First-principles data

hydroxylated anatase TiO2(001) slab with 4.7 terminally bound OH per nm² of surface, Ti atom (in C12H21O2Ti; bonded to 2 O and 5 C, and to O of the surface) of the adsorbed product of the step O-H* + Ti(C5Me5)(OMe)3 → O-Ti(C5Me5)(OMe)2* + MeOH, at a coverage of 0.78/nm² by PBEsol ΔSCF on r²SCAN+rVV10 geometries (remark: not checked against measurements; the real surface's full reconstruction is left out; the product may have lower forms; less sure for a transition metal in a compound) -> core-level Ti 2p3/2 binding-energy shift (relative to Ti bonded to 3 O and 5 C in gaseous Ti(C5Me5)(OMe)3) 0.46 eV